DFT results

r²SCAN gives rock-salt ZrN (Fm-3m) a cell length a of 4.588 angstrom, a mass per unit volume of 7.238 g/cm³, an average nearest-neighbor distance ⟨d<sub>NN</sub>⟩ of 2.294 angstrom and a shortest interatomic distance of 2.294 angstrom. Experiment gives it a = 4.576 Å (cubic, powder) and a density of 7.3 g/cm³ (rocksalt, X-ray density).
r²SCAN predicts that Mg<sub>In</sub> (site 1 of 8) in In<sub>2</sub>PAs (Cm) (1 in every 16 substituted) has a cell length a of 14.09 angstrom, a length of lattice vector b of 4.206 angstrom, a cell parameter along the c axis of 14.77 angstrom, a mean dopant–neighbour distance over the 4 closest atoms of 2.580 angstrom and a relative variation of the volume per atom of -0.435 %.
r²SCAN predicts that Ta<sub>Sn</sub> in δ-AuSn (1 in every 16 substituted) has a cell length a of 4.335 angstrom, a cell parameter along the c axis of 5.608 angstrom, a mean dopant–neighbour distance over the 6 closest atoms of 2.743 angstrom and a relative variation of the volume per atom of -0.821 %.
r²SCAN gives In<sub>Sn</sub> (site 3 of 3) in Sn<sub>5</sub>Se<sub>6</sub> (C2/m) (5% In doping) a cell length a of 7.191 angstrom, a length of lattice vector b of 12.48 angstrom, a cell parameter along the c axis of 7.183 angstrom, a mean dopant–neighbour distance over the 6 closest atoms of 2.819 angstrom and a relative variation of the volume per atom of -0.057 %.